Crystal & Symmetry & Case & Method & Remark & Result & measured \\
\hline
Co3Cu4Al & P3m1, #156 & - & SevenNet-0 (machine-learned potential) & - & volume per atom 11.9 Å³/atom & - \\
HfZrS4 & P21/c, #14 & - & GGA-PBEsol & - & ρ 5.082 g cm⁻³; mean NN distance 2.504 Å; a-axis length 6.764 Å; b lattice parameter 6.257 Å; lattice constant c 6.762 Å; angle between the a and c axes of the conventional cell 114.7 ° & - \\
Pb2SnHgTe4 & P4/mmm, #123 & - & GGA-PBEsol & - & a-axis length 4.439 Å; lattice constant c 12.71 Å; ρ 8.251 g cm⁻³; mean NN distance 3.139 Å; minimum first-shell distance around Hg 3.139 Å; maximum distance from Hg to its first-shell neighbors 3.210 Å & - \\
Sr2CaMoO6 & Fm-3m & at 6 GPa & GGA-PBE & doubtful & hole eff. mass (directional harmonic avg.) 1.492 m_0 & - \\
Hf2ZrTaSe8 & P2/m & -0.5% uniaxial strain along [010] & PBE+D3(BJ) & doubtful & mean density of states in a window of roughly ±0.4 eV centred on E_F 0.273 states/eV per atom & - \\
Lu2ScCd9 & P-3m1, #164 & - & PET-MAD-S 1.6 (machine-learned potential) & without LO-TO splitting & maximum zone-center phonon frequency (no LO-TO splitting) 175 cm^-1 & - \\
L12 VIr3 & - & - & SevenNet-l3i5 (machine-learned potential) & - & polycrystalline longitudinal sound velocity 5.334 km/s; transverse acoustic velocity v_T in polycrystalline form 2.885 km/s; Debye temperature (elastic) 396.3 K & - \\
MgTiO3 & P4mm & - & GGA-PBEsol & doubtful & hole eff. mass (directional harmonic avg.) 1.379 m_0 & - \\
Cs2LiSbBr6 & P4/mmm, #123 & - & GGA-PBE & doubtful: the gap is so narrow that the bands may be crossed or inverted & calculated smallest direct gap 0.074 eV & - \\
As4SeO & Pc, #7 & at a pressure of 4 GPa & r2SCAN+D3(BJ) & - & mean density of states in a window of roughly ±0.4 eV centred on E_F 0.287 states/eV per atom & - \\
klockmannite CuSe & P63/mmc, #194 & biaxial ε_∥ = +0.8%, (0001) plane & GGA-PBEsol & - & strain perpendicular to the (0001) plane -0.346 % & - \\
La2RuSbO6 & Fm-3m, #225 & - & LDA & - & mean density of states in a window of roughly ±0.2 eV centred on E_F 0.278 states/eV per atom & - \\
Na2SnCSiO7 & P21/m, #11 & - & GGA-PBEsol & - & calculated smallest direct gap 3.236 eV & - \\
ZrTiSe2Te2 & - & sheet, +1.5% biaxial strain in its plane & PET-MAD-S 1.6 (machine-learned potential) & - & lowest q = 0 optical phonon frequency ν_opt (minus sign if imaginary) 60.94 cm^-1 & - \\
rock-salt TiN & - & - & WC & - & mean density of states in a window of roughly ±0.2 eV centred on E_F 0.405 states/eV per atom; average electron speed at the Fermi level 7.295 10⁵ m/s & - \\
Li4PdCdAl2 & R3m, #160 & - & GGA-PBE & - & volume per atom 15.6 Å³/atom & - \\
PdNiSi2 & Pmn21, #31 & +2.4% uniaxial strain parallel to [010] & PET-MAD-S 1.6 (machine-learned potential) & - & volume per atom 13.5 Å³/atom & - \\
Li4Tl2CS & R-3m & - & GGA-PBE & - & calculated band gap E_g 0.00 eV & - \\
Ca2ZnF6 & Immm & - & PBE0@PBE & - & calculated band gap E_g 8.41 eV & - \\
TmN & Fm-3m & +1.2% shear strain between [001] and [110] & GGA-PBE & - & net magnetization 0.95 μB per atom & - \\
cubic KNbO3 & - & - & GGA-PBEsol & - & calculated band gap E_g 1.51 eV & - \\
Li8HfO6 & R-3 & +2% biaxial strain in the (0001) plane & GGA-PBEsol & - & hole eff. mass (directional harmonic avg.) 1.214 m_0; strain energy E_s 4.415 meV atom⁻¹; mean in-plane normal stress in the tension-positive convention 3.820 GPa & - \\
β-Si3N4 & - & biaxial ε_∥ = +0.8%, (0001) plane & HSE & - & calculated band gap E_g 5.92 eV & unstrained Si3N4 (amorphous): band gap = 5.0 eV (298 K) \\
HfC & Fm-3m & on the lattice of TaC & PET-OMAD-S (machine-learned potential) & - & polycrystalline longitudinal sound velocity 6.817 km/s; transverse acoustic velocity v_T in polycrystalline form 3.821 km/s; Debye temperature (elastic) 570.4 K & unstrained HfC (Fm-3m): Debye temperature = 553 K (from elastic constants, per gram-atom basis, average or preferred value) \\
In2Ga6Te3Se5 & P3m1 & at 0.5 GPa & PBE+D3(BJ) & - & hole eff. mass (directional harmonic avg.) 0.110 m_0 & - \\
Fe4CoPt3 & I4/mmm, #139 & biaxial ε_∥ = +2.4%, (001) plane & PET-OMat-S (machine-learned potential) & - & volume per atom 13.6 Å³/atom & - \\
MoSSe & P63mc & +2.4% biaxial strain in the (0001) plane & PBE+D3(BJ) & - & lowest q = 0 optical phonon frequency ν_opt (minus sign if imaginary) 31.40 cm^-1 & - \\
wurtzite SiGe & P63mc, #186 & -4.5% uniaxial strain parallel to [11-20] & GGA-PBE & - & a-axis length 3.931 Å; lattice constant c 6.534 Å; ρ 3.941 g cm⁻³; mean NN distance 2.380 Å; minimum first-shell distance around Si 2.380 Å; maximum distance from Si to its first-shell neighbors 2.426 Å & - \\
GeSi3 & P-4m2, #115 & biaxial ε_∥ = -1.5%, (100) plane & Tersoff (force field) & - & volume per atom 20.2 Å³/atom & - \\
BiAlAsSb & R3m, #160 & - & GGA-PBEsol & - & volume per atom 24.8 Å³/atom & - \\
Pb2BiTaO6 & Amm2, #38 & biaxial ε_∥ = -1%, (001) plane & HSE06@PBE & doubtful: the step to a band edge, which was taken from another method's bands, may not hold here & calculated band gap E_g 2.24 eV & - \\
Hf2WMoN4 & C2/m, #12 & at a pressure of 1.5 GPa & GGA-PBEsol & - & mean density of states in a window of roughly ±0.2 eV centred on E_F 0.241 states/eV per atom & - \\